DFT results

compound, system, theory, perpendicular distance from the mid-plane of the sheet [Å], Bader partial charge of titanium [e], atomic moment of titanium by Hirshfeld analysis [μ_B], net spin moment [μ_B], minimum Ti–C distance [Å], E_def(sheet) [eV]
one Ti adatom on unsupported monolayer graphene bearing a divacancy in the 555-777 configuration, activated state for permeation through the membrane, r²SCAN+rVV10, 0.04, 1.67, 0.00, 0, 1.86, 6.73